Simulation summary

Calculations on the V_{Hf}^0 defect in HfN (space group P6_3/mmc, No. 194) (36-atom supercell) with r2SCAN meta-GGA yield a mean radial displacement of the defect's first coordination shell (positive outward) of 0.105 Å and a displacement d_max of the most displaced host atom of 0.108 Å.
Calculations on the V_{Si}^0 defect (site 3 of 3) in ordered Sn0.5GeSi1.5N4 (space group Pm, No. 6) (28-atom supercell) with DFT (PBEsol) yield a mean radial displacement of the defect's first coordination shell (positive outward) of 0.003 Å and a displacement d_max of the most displaced host atom of 0.312 Å.
Calculations on the v_{V}^0 defect in NiSiV (space group F-43m, No. 216) (24-atom supercell) with DFT (PBEsol) yield a mean radial displacement of the defect's first coordination shell (positive outward) of 0.067 Å and a displacement d_max of the most displaced host atom of 0.067 Å.
With DFT (PBE), we obtain for the V_{O}^0 defect (6-fold site) in KNbO3 (space group Pm, No. 6) (30-atom supercell) a mean radial displacement of the defect's first coordination shell (positive outward) of 0.516 Å and a displacement d_max of the most displaced host atom of 0.516 Å.
With DFT (PBE), we obtain for a neutral Si vacancy in HfPtSi (space group F-43m) (24-atom cell) a mean radial displacement of the defect's first coordination shell (positive outward) of 0.075 Å and a displacement d_max of the most displaced host atom of 0.075 Å.
Calculations on a neutral Al-on-Ni antisite in Ni4Al3Sn (space group Im-3m) (32-atom cell) with r2SCAN meta-GGA yield a mean radial displacement of the defect's first coordination shell (positive outward) of 0.104 Å and a displacement d_max of the most displaced host atom of 0.109 Å.
Calculations on the V_{Sr}^0 defect in O4Sr2Ti (space group Immm, No. 71) (-0.75% biaxial strain in the (100) plane, 35-atom supercell) with DFT (PBEsol) yield a mean radial displacement of the defect's first coordination shell (positive outward) of 0.130 Å and a displacement d_max of the most displaced host atom of 0.230 Å.
Calculations on a neutral O vacancy (next to 2 Ge and 1 Sn) in Ge2SnSiO8 (space group Immm) (36-atom cell) with DFT (PBEsol) yield a mean radial displacement of the defect's first coordination shell (positive outward) of -0.180 Å and a displacement d_max of the most displaced host atom of 0.714 Å.
Calculations on the V_{As}^0 defect (site 1 of 4) in ordered AlP0.2As0.8 (space group Cm, No. 8) (30-atom supercell) with DFT (PBE) yield a mean radial displacement of the defect's first coordination shell (positive outward) of -0.274 Å and a displacement d_max of the most displaced host atom of 0.367 Å.
With r2SCAN meta-GGA, we obtain for a neutral Zn vacancy in smithsonite (ZnCO3) (space group R-3c) (40-atom cell) a mean radial displacement of the defect's first coordination shell (positive outward) of 0.131 Å and a displacement d_max of the most displaced host atom of 0.171 Å.
Calculations on the Al_{Y}^0 defect in Al2InN4Y (space group P-42m, No. 111) (32-atom supercell) with DFT (PBE) yield a mean radial displacement of the defect's first coordination shell (positive outward) of -0.249 Å and a displacement d_max of the most displaced host atom of 0.250 Å.
With r2SCAN meta-GGA, we obtain for the V_{Ni}^0 defect (3-fold site) in B6Ni20Sn3 (space group Fm-3m, No. 225) (29-atom supercell) (remark: doubtful: the result may have an error that comes from the set-up or the analysis) a mean radial displacement of the defect's first coordination shell (positive outward) of 0.066 Å.
With DFT (PBE), we obtain for a neutral Ga vacancy (next to 1 As and 3 P) in Ga3Al2P4As (space group Imm2) (30-atom cell) a mean radial displacement of the defect's first coordination shell (positive outward) of -0.159 Å and a displacement d_max of the most displaced host atom of 0.371 Å.
Calculations on the V_{P}^0 defect in BaP2Zn2 (space group I4/mmm, No. 139) (25-atom supercell) with DFT (PBEsol) yield a mean radial displacement of the defect's first coordination shell (positive outward) of -0.123 Å and a displacement d_max of the most displaced host atom of 0.126 Å.
Calculations on the V_{I}^0 defect in Cs2I6MnNi (space group P-3m1, No. 164) (30-atom supercell) with DFT (PBE) yield a mean radial displacement of the defect's first coordination shell (positive outward) of 0.374 Å and a displacement d_max of the most displaced host atom of 0.503 Å.
With DFT (PBE), we obtain for the Se_{S}^0 defect (site 2 of 3) in Cd6S3Se2Te (space group P3m1, No. 156) (36-atom supercell) a mean radial displacement of the defect's first coordination shell (positive outward) of 0.088 Å and a displacement d_max of the most displaced host atom of 0.090 Å.
Calculations on the V_{Sn}^0 defect in ordered ZnSn0.5Ge0.5O3 (space group R3, No. 146) (40-atom supercell) with DFT (PBE) yield a mean radial displacement of the defect's first coordination shell (positive outward) of 0.144 Å and a displacement d_max of the most displaced host atom of 0.468 Å.
With DFT (PBE), we obtain for the Al_{Sb}^0 defect (next to 3 Al and 1 Sc) in AlSb2Sc (space group R3m, No. 160) (28-atom supercell) a mean radial displacement of the defect's first coordination shell (positive outward) of -0.152 Å and a displacement d_max of the most displaced host atom of 0.549 Å.
Calculations on a neutral V vacancy in wolframite-type InVO4 (space group P2/c) (24-atom cell) with DFT (PBE) yield a mean radial displacement of the defect's first coordination shell (positive outward) of 0.303 Å and a displacement d_max of the most displaced host atom of 0.443 Å.
With DFT (PBEsol), we obtain for a neutral Se-on-Cu antisite in CuZnSe2 (space group R3m) (28-atom cell) a mean radial displacement of the defect's first coordination shell (positive outward) of 0.216 Å and a displacement d_max of the most displaced host atom of 0.244 Å.
With DFT (PBE), we obtain for the Sn_{Al}^0 defect in AlCuO4Sn (space group Imma, No. 74) (28-atom supercell) a mean radial displacement of the defect's first coordination shell (positive outward) of 0.313 Å and a displacement d_max of the most displaced host atom of 0.364 Å.
Calculations on the V_{Se}^0 defect in cubic CdSe (space group F-43m, No. 216) (32-atom supercell) with DFT (PBEsol) yield a mean radial displacement of the defect's first coordination shell (positive outward) of -0.488 Å and a displacement d_max of the most displaced host atom of 0.488 Å.
Calculations on a neutral B vacancy (site 1 of 3) in hP12-WB2 (space group P63/mmc) (48-atom cell) with r2SCAN meta-GGA yield a mean radial displacement of the defect's first coordination shell (positive outward) of 0.006 Å and a displacement d_max of the most displaced host atom of 0.066 Å.
With DFT (PBEsol), we obtain for the V_{O}^0 defect (next to 1 Ge, 1 O, 1 Si and 1 Sn) in ordered Sn0.25Ge0.25Si0.5O2 (space group Cmm2, No. 35) (24-atom supercell) a mean radial displacement of the defect's first coordination shell (positive outward) of -0.200 Å and a displacement d_max of the most displaced host atom of 0.730 Å.